crystal	space group	functional	bulk modulus [GPa]
BaSrZrTiO₆	Pmm2, #25	MACE-MPA-0+D3(BJ) (machine-learned potential)	136